Computed values

| crystal | space group | measured | theory | result |
|---|---|---|---|---|
| Ba2Y2C5N10 | No. 12 | - | PBEsol | ρ 3.80 g/cm³; formation energy with respect to competing phases 32 meV atom⁻¹ |
| Nd6O7Se2 | No. 164 | - | r2SCAN | ρ 6.94 g/cm³; formation energy with respect to competing phases 11 meV atom⁻¹ |
| Lu3Ti2Pt3 | P63/mcm | - | r2SCAN | ρ 12.72 g/cm³; formation energy with respect to competing phases 39 meV atom⁻¹; atomization energy per atom 5.96 eV atom⁻¹; Fermi-level density of states 0.79 per eV per atom |
| Fe2GeO4 | Fd-3m | density 5.55 g/cm³ (spinel) | r²SCAN+U | ρ 5.50 g/cm³; formation energy with respect to competing phases -43 meV atom⁻¹ |
| SnCs3F5 | No. 72 | - | r2SCAN | ρ 4.26 g/cm³; formation energy with respect to competing phases 19 meV atom⁻¹; atomization energy per atom 3.84 eV atom⁻¹ |
| TaS | No. 129 | TaS (phase not stated): density 9.2 g/cm³ | r²SCAN+rVV10 | ρ 11.44 g/cm³; formation energy with respect to competing phases 310 meV atom⁻¹; atomization energy per atom 6.46 eV atom⁻¹; Fermi-level density of states 0.59 per eV per atom |
| TaAlPb2O6 | No. 225 | - | r2SCAN | ρ 9.88 g/cm³; atomization energy per atom 5.85 eV atom⁻¹ |
| Ru13Ti8Ge7 | No. 160 | - | r2SCAN | ρ 9.41 g/cm³; formation energy with respect to competing phases 37 meV atom⁻¹; atomization energy per atom 5.96 eV atom⁻¹; Fermi-level density of states 0.10 per eV per atom |